{"compound": "UIn3Na3Se8", "space_group": "R-3m, rhombohedral", "method": "r²SCAN+rVV10", "volume [A^3/atom]": 25.5}
{"compound": "Sr3Au", "space_group": "Cmcm", "method": "r²SCAN+rVV10", "nearest-neighbour Sr–Au distance [Å]": 3.17}